First-principles data

* Na4TlCe3S8 (space group R-3m): r2SCAN meta-GGA closest Ce–S contact distance 2.82 Å, closest Tl–S contact distance 2.89 Å, closest Na–S contact distance 2.91 Å
* monoclinic Ag$_{4}$SF$_{2}$ (space group P2$_{1}$/m): r2SCAN meta-GGA closest Ag–F contact distance 2.11 Å, closest Ag–S contact distance 2.40 Å
* hexagonal Na$_{2}$LiAu$_{3}$ (space group P6$_{3}$/mmc): r2SCAN meta-GGA closest Li–Au contact distance 2.69 Å, shortest Na–Na distance 3.11 Å
* monoclinic Ca$_{6}$Ag$_{3}$N (space group P2$_{1}$/c): r2SCAN meta-GGA closest Ca–N contact distance 2.41 Å, closest Ca–Ag contact distance 2.96 Å
* monoclinic Ba$_{2}$GeBr$_{6}$ (space group P2$_{1}$/c): r²SCAN+rVV10 closest Ge–Br contact distance 2.77 Å, closest Ba–Br contact distance 3.25 Å
* orthorhombic Rh$_{3}$Pt$_{3}$B$_{2}$ (space group Cmcm): r2SCAN meta-GGA closest Rh–B contact distance 2.08 Å, closest Pt–B contact distance 2.11 Å
* tetragonal Ba$_{2}$Mg$_{3}$In$_{5}$ (space group P$\bar{4}$m2): r2SCAN meta-GGA shortest In–In distance 2.88 Å, closest Mg–In contact distance 2.95 Å, closest Ba–In contact distance 3.71 Å
* hexagonal K$_{3}$LaGe$_{2}$O$_{7}$ (space group P6$_{3}$/mmc): r2SCAN meta-GGA closest Ge–O contact distance 1.74 Å, closest La–O contact distance 2.38 Å, closest K–O contact distance 2.97 Å
* hexagonal HoAgSn (space group P6$_{3}$mc): r2SCAN meta-GGA closest Ag–Sn contact distance 2.80 Å, closest Ho–Ag contact distance 3.02 Å
* DyRh5Si3 (space group P63/m): r2SCAN meta-GGA closest Rh–Si contact distance 2.31 Å, closest Dy–Si contact distance 3.04 Å
* C15H14N2O2S (space group P-1): r²SCAN+rVV10 closest H–N contact distance 1.02 Å, closest C–H contact distance 1.08 Å, closest C–O contact distance 1.23 Å, closest C–N contact distance 1.33 Å, shortest C–C distance 1.38 Å, closest C–S contact distance 1.68 Å
* orthorhombic MgNi$_{14}$Cu (space group Amm2): r2SCAN meta-GGA shortest Ni–Ni distance 2.44 Å, closest Ni–Cu contact distance 2.47 Å, closest Mg–Cu contact distance 2.48 Å
* orthorhombic CaNi$_{2}$P$_{4}$ (space group Fddd): r2SCAN meta-GGA closest Ni–P contact distance 2.19 Å, closest Ca–P contact distance 3.06 Å
* SrPdAu (space group Imma): r2SCAN meta-GGA shortest Au–Au distance 2.82 Å, closest Pd–Au contact distance 2.83 Å, closest Sr–Pd contact distance 3.30 Å
* Mn3ICl7 (space group Cm): r²SCAN+U+rVV10 closest Mn–Cl contact distance 2.29 Å, closest Mn–I contact distance 2.80 Å
* tetragonal MnCo$_{2}$ZnN (space group P4/mmm): r2SCAN meta-GGA closest Co–N contact distance 1.88 Å, closest Mn–N contact distance 1.93 Å, closest Mn–Zn contact distance 2.66 Å
* tetragonal SrCa$_{2}$LaPt (space group P4/mmm): r2SCAN meta-GGA closest La–Pt contact distance 2.81 Å, closest Ca–Pt contact distance 2.92 Å, closest Sr–Ca contact distance 4.05 Å
* triclinic MgAg$_{5}$Au$_{4}$ (space group P$\bar{1}$): r2SCAN meta-GGA closest Mg–Au contact distance 2.86 Å, closest Ag–Au contact distance 2.87 Å, shortest Au–Au distance 2.87 Å, shortest Ag–Ag distance 2.88 Å
* hexagonal ordered Sr$_{0.875}$Ca$_{0.125}$ (space group P$\bar{6}$m2): r2SCAN meta-GGA shortest Sr–Sr distance 4.22 Å, closest Sr–Ca contact distance 4.24 Å
* monoclinic In$_{5}$Cl$_{4}$F$_{3}$ (space group C2/m): r²SCAN+rVV10 closest In–F contact distance 2.11 Å, closest In–Cl contact distance 2.43 Å
* orthorhombic LiCN (space group Pnma): r2SCAN meta-GGA closest C–N contact distance 1.17 Å, closest Li–N contact distance 2.05 Å
* Pd2Au3Sn2 (space group C2/m): r2SCAN meta-GGA closest Pd–Sn contact distance 2.70 Å, shortest Au–Au distance 2.84 Å
* EuCmZrVO6 (space group Cm): r²SCAN+U closest V–O contact distance 2.00 Å, closest Zr–O contact distance 2.06 Å, Cm–O nearest-neighbor distance 2.32 Å, closest Eu–O contact distance 2.38 Å
* monoclinic LaZn$_{11}$Ga (space group C2/m): r2SCAN meta-GGA shortest Zn–Zn distance 2.52 Å, closest Zn–Ga contact distance 2.61 Å, closest La–Zn contact distance 3.19 Å